First-principles data

Q: What does PBEsol give for BPd3 (space group P6_322)?
A: The intrinsic resistivity at 300 K is 10 μΩ cm.
When BPd3 (Pnma) is measured, the resistivity is 10 μΩ cm (293 K).

Task: estimate the r2SCAN result for CuHf3 (space group P4/mmm).
Answer: intrinsic resistivity at 300 K 52 μΩ cm

Q: What does PBEsol give for Ag5GeIn (space group P4/mmm)?
A: The intrinsic resistivity at 300 K is 9 μΩ cm.

Task: estimate the r2SCAN result for AgTaZr (space group P4/nmm).
Answer: intrinsic resistivity at 300 K 31 μΩ cm

Q: What does PBEsol give for CaZnGa3 (space group I-4m2)?
A: The intrinsic resistivity at 300 K is 13 μΩ cm.

Q: What does PBEsol give for SrCdZn2In (space group Imm2)?
A: The intrinsic resistivity at 300 K is 17 μΩ cm.

Task: estimate the PBEsol result for AlHfO6Sr2 (space group Fm-3m).
Answer: intrinsic resistivity at 300 K 34 μΩ cm

Q: What does PBEsol give for AuNi3Sn2 (space group P6/mmm)?
A: The intrinsic resistivity at 300 K is 10 μΩ cm.

Q: What does r2SCAN give for AlLuSi (space group Cmcm)?
A: The intrinsic resistivity at 300 K is 14 μΩ cm.

Q: What does PBEsol give for CRu3Ti (space group Pm-3m)?
A: The intrinsic resistivity at 300 K is 15 μΩ cm.

Q: What does PBEsol give for Ag2SbTi (space group P4/mmm) (on the lattice of TiCu2Sb)?
A: The intrinsic resistivity at 300 K is 10 μΩ cm.

Task: estimate the r2SCAN result for CN4Nb3Ta2 (space group P3m1) (on the lattice of Ta2W3CN4).
Answer: intrinsic resistivity at 300 K 20 μΩ cm

Q: What does PBEsol give for MoPt6Ta (space group P-6m2)?
A: The intrinsic resistivity at 300 K is 28 μΩ cm.

Q: What does PBEsol give for CuLaMg (space group P4/nmm)?
A: The intrinsic resistivity at 300 K is 65 μΩ cm.

Q: What does PBEsol give for AgPd4Y (space group F-43m)?
A: The intrinsic resistivity at 300 K is 24 μΩ cm.

Q: What does PBEsol give for CuGaSn (space group P4/nmm)?
A: The intrinsic resistivity at 300 K is 10 μΩ cm.

Q: What does r2SCAN give for Al2CuPt (space group P-6m2)?
A: The intrinsic resistivity at 300 K is 14 μΩ cm.

Task: estimate the PBEsol result for AgCaGeSi2 (space group I4mm) (remark: doubtful).
Answer: intrinsic resistivity at 300 K 35 μΩ cm

Task: estimate the PBEsol result for Na5Al2 (space group R-3m).
Answer: intrinsic resistivity at 300 K 41 μΩ cm

Task: estimate the r2SCAN result for PdRh2Zr (space group P4/mmm).
Answer: intrinsic resistivity at 300 K 15 μΩ cm

Q: What does PBEsol give for TaRu2 (space group P-6m2)?
A: The intrinsic resistivity at 300 K is 32 μΩ cm.

Q: What does PBEsol give for Ru2Al3 (space group I4/mmm)?
A: The intrinsic resistivity at 300 K is 9 μΩ cm.

Task: estimate the r2SCAN result for AgPdPtTa (space group I-4m2).
Answer: intrinsic resistivity at 300 K 53 μΩ cm

Task: estimate the r2SCAN result for C2SiZr3 (space group P6_3/mmc).
Answer: intrinsic resistivity at 300 K 30 μΩ cm